{"formula": "Sb2Sc", "sg": "I4/mcm", "xc": "GGA-PBEsol", "DOS within ~0.2 eV of EF [states/eV per atom]": 0.718, "shear modulus (VRH average) [GPa]": 19.82, "polycrystalline Young's modulus (Hill) [GPa]": 54.46, "elastic constant C11 [GPa]": 140.9, "elastic constant C12 [GPa]": 52.81, "elastic constant C13 [GPa]": 49.50}
{"formula": "Heusler GaNi2Ti", "xc": "TPSS", "DOS within ~0.2 eV of EF [states/eV per atom]": 0.830, "Fermi velocity averaged over the Fermi surface [10⁵ m/s]": 2.773}
{"formula": "ruthenium monoboride (RuB)", "sg": "P-6m2", "xc": "HLE17", "DOS within ~0.2 eV of EF [states/eV per atom]": 0.315, "Fermi velocity averaged over the Fermi surface [10⁵ m/s]": 6.286}
{"formula": "Au4Hf", "sg": "I4/m", "case": "+1% uniaxial strain along [001], other dimensions held", "xc": "r2SCAN+SOC", "DOS within ~0.2 eV of EF [states/eV per atom]": 0.267, "strain energy [meV/atom]": 1.070, "uniaxial tensile stress (negative in compression) [GPa]": 1.916}
{"formula": "iron monosilicide (FeSi)", "sg": "Pm-3m", "case": "+2% biaxial strain in the (110) plane", "xc": "TM", "remark": "doubtful: the average over energy may be far from the value at the Fermi level itself, and can even change the other way", "DOS within ~0.2 eV of EF [states/eV per atom]": 0.331}
{"formula": "TiRu", "sg": "Pnma", "xc": "r2SCAN+rVV10", "DOS within ~0.2 eV of EF [states/eV per atom]": 0.666}
{"formula": "Al2LaMg6", "sg": "P4/mmm", "xc": "SCAN", "DOS within ~0.2 eV of EF [states/eV per atom]": 0.369}
{"formula": "C4MoSi2W", "sg": "P3m1", "xc": "optB88-vdW", "DOS within ~0.2 eV of EF [states/eV per atom]": 0.401}